Computed values

We ran r²SCAN+rVV10 on a (0001) slab of Cs<sub>2</sub>O in P-3m1 and found that its semilocal ionisation energy is 1.67 eV and its semilocal electron affinity is 0.03 eV. Measurements on Cs2O (phase not stated) find an electron affinity of 0.6 eV (approximate, layer in S-1 photocathode).

We ran r²SCAN+rVV10 on the (110) surface of chalcopyrite CuGaS2 in I-42d (atoms: as cut) and found that its semilocal ionisation energy is 5.05 eV and its semilocal electron affinity is 3.64 eV.

We ran r²SCAN+rVV10 on a (10-10) slab of wurtzite AlSb and found that its semilocal ionisation energy is 4.97 eV and its semilocal electron affinity is 3.59 eV. As measured, AlSb (F-43m) has an ionisation energy of 5.2 eV and an electron affinity of 3.64 eV.

We ran r²SCAN+rVV10 on a (010) slab of Hg<sub>2</sub>SeS<sub>3</sub>O<sub>14</sub> in Pc and found that its semilocal ionisation energy is 8.83 eV and its semilocal electron affinity is 6.06 eV.

We ran r²SCAN+rVV10 on a (001) slab of ThNBr in P4/nmm and found that its semilocal ionisation energy is 6.08 eV and its semilocal electron affinity is 3.32 eV.

When the (010) surface of WMoO6 in Pmn21 is calculated with r²SCAN+rVV10, the semilocal ionisation energy is 8.52 eV and the semilocal electron affinity is 6.79 eV.

We ran r²SCAN+rVV10 on a (01-12) slab of LiAuF<sub>6</sub> in R-3 and found that its semilocal ionisation energy is 9.99 eV and its semilocal electron affinity is 7.37 eV.

We ran r²SCAN+rVV10 on the (01-12) surface of TlGaF6 in R-3 and found that its semilocal ionisation energy is 10.98 eV and its semilocal electron affinity is 7.61 eV.

When a (100) slab of lorándite TlAsS<sub>2</sub> is calculated with r²SCAN+rVV10, the semilocal ionisation energy is 5.01 eV and the semilocal electron affinity is 3.27 eV.

We ran r²SCAN+rVV10 on a (0001) slab of PbAsO<sub>3</sub>Cl in R-3 and found that its semilocal ionisation energy is 7.59 eV and its semilocal electron affinity is 4.02 eV.

We ran r²SCAN+rVV10 on a (10-1) slab of Tl<sub>2</sub>AlTeI<sub>3</sub> in P2<sub>1</sub> and found that its semilocal ionisation energy is 4.86 eV and its semilocal electron affinity is 3.07 eV.

We ran r²SCAN on the (103) surface of CdAl2Te4 in I-42m and found that its semilocal ionisation energy is 5.80 eV and its semilocal electron affinity is 3.97 eV.